With HSE06, we obtain for FeCo3Ge (space group Cmcm, #63) a density of states within about 0.2 eV of the Fermi level of 0.200 states/eV per atom, a spin polarisation near the Fermi level of 22.02 % and a largest spin moment on one atom of 3.212 μB.